Calculated properties

## β-gallium oxide (C2/m, no. 12), Sb atom occupying a Ga lattice site (Sb_Ga), direction-averaged, octahedral Ga position, defect charge +2, N_defect = 1 x 10^20 cm^-3, carrier scattering of phonons omitted
HSE06 (partly with r2SCAN force constants) + T-matrix and Boltzmann transport results
remark: the same calculation in r2SCAN missed its lab check on dopants that give free carriers; the defect's scattering is probably a little low
thermal conductivity (lattice part, 200 K): 23.8 W/m-K
thermal conductivity (lattice part, 400 K): 11.0 W/m-K
thermal conductivity (lattice part, 600 K): 7.25 W/m-K

## hydrolytic Si–N scission mediated by aqueous H2SO4 in a Si(NH2)3-N(SiH3)2 cluster representing silicon nitride, explicit solvation by 3 extra waters, 1 molar etchant in preassociated form, associative channel
ωB97M-V/SMD//B3LYP-D4 results
remark: this method missed its lab check; probably overstates the barrier, as another protonated group would leave first; ωB97M-V's Si-N barriers are far below those from measured etch rates
Gibbs free energy of activation ΔG‡ at 25 °C for the greatest climb from the reactants or any previously reached minimum (whether or not on the path): 89.3 kJ/mol
decadic logarithm of the Eyring–Polanyi rate per bond in s⁻¹ at 25 °C with the pre-formed etchant complex at 1 mol dm⁻³: -2.9

## amorphous ternary oxide containing indium and zinc in a mole ratio of 1 to 3, O atom (bonded to 1 In and 3 Zn; 3.06 Å from the defect) (the higher in coupling of 2 such) at an O vacancy (charge +2; the missing O was bonded to 1 In and 3 Zn; nearest metals In at 2.1 Å, Zn at 2.3 Å, Zn at 2.7 Å, Zn at 3.1 Å and Zn at 3.2 Å)
LAK on r2SCAN geometries results
remark: such values missed their lab check; a learned potential made the glass
¹⁷O quadrupolar coupling constant C_Q: 2.76 MHz

## reaction SiH* → H* + Si* on Si-terminated MnP-type RhSi(011) (axes b < a < c)
harmonic transition-state theory on optB88-vdW//rev-vdW-DF2 results
remark: the same calculation in rev-vdW-DF2 missed its lab check on barriers
log10 k_fwd (s⁻¹) at 200 °C: 9.4
log10 k_fwd (s⁻¹) at 300 °C: 10.1
log10 k_fwd (s⁻¹) at 400 °C: 10.5
log₁₀(k_−1/s⁻¹), reverse step, per site with θ = 1 for each reacting adsorbate, T = 300 °C: 7.7

## F_O in amorphous Ga-Zn oxide (Ga:Zn = 2:1), O site, d(Ga–O) = 1.83, 1.94 Å and d(Zn–O) = 2.09 Å in the defect-free cell
r2SCAN results
remark: a learned potential made the glass; not checked against measurements; one site in one model
ΔE_rxn of O vacancy filling (½F2 reference, charge 0 → +1, E_F = E_C, negative when favored): -4.41 eV
ΔE_rxn of O vacancy filling (½F2 reference, charge +2 → +1, E_F = E_C, negative when favored): -5.19 eV

## α-quartz silica (P3_221, no. 154), S–Mg complex (S_O–Mg_Si), charge -2, atom: S with 1 Si at 2.00 Å and 1 Mg at 2.37 Å, part of the defect
r2SCAN ΔSCF results
remark: such values missed their lab check, which had only other elements
S 2p XPS chemical shift vs. S on the O site (q = 0): -3.28 eV
initial-state contribution to the S 2p core-level shift relative to substitutional S on the O site in charge state 0: -3.22 eV
final-state component of the S 2p CLS (vs. S_O with q = 0): -0.06 eV

## reduced-density amorphous InGaZnO4 (ρ = 5.24 g cm⁻³), O atom (bonded to 2 Ga and 1 Zn; 3.07 Å from the defect) at an O vacancy (charge +2; the missing O was bonded to 1 In, 1 Ga and 1 Zn; nearest metals In at 2.3 Å, Zn at 2.4 Å, Ga at 2.8 Å, In at 3.1 Å and Ga at 3.4 Å)
r2SCAN results
remark: such values missed their lab check; a learned potential made the glass
¹⁷O quadrupolar coupling constant C_Q: 5.05 MHz
quadrupolar asymmetry: 0.79

## gaseous GaCl3(C2H4), name: trichloro(ethylene)gallium
ωB97M-V//ωB97X-D3(BJ) results
C(2p) character of the attached electron's orbital at the anion's equilibrium geometry: 80 %
Cl(3p) character of the attached electron's orbital at the anion's equilibrium geometry: 7 %
Ga(4s) character of the attached electron's orbital at the anion's equilibrium geometry: 5 %
r_rms of the extra electron's orbital in the relaxed anion: 1.9 Å